Computed values

amorphous InGaZnO4, O atom (bonded to 1 In and 3 Zn; 2.93 Å from the defect) at an O vacancy holding one H (charge -1; as H on metal; the missing O was bonded to 2 Ga and 1 Zn; nearest metals Zn at 1.6 Å, Ga at 1.8 Å, Ga at 1.9 Å, Zn at 3.2 Å and In at 3.3 Å) / DFT (r2SCAN) (remark: such values missed their lab check; a learned potential made the glass; it may ionize in a larger cell; metals trap two of the electrons, and in HSE06 such forms are almost never as stable as charge +1) / quadrupole coupling C_Q of ¹⁷O -1.85 MHz / field-gradient asymmetry η 0.73